Simulation summary

r2SCAN+SOC run on tetragonal CdCuHf (No. 129) finished: average volume per atom = 18.5 Å3/atom
SG4 run on monoclinic AlPt (No. 10) finished: average volume per atom = 14.3 Å3/atom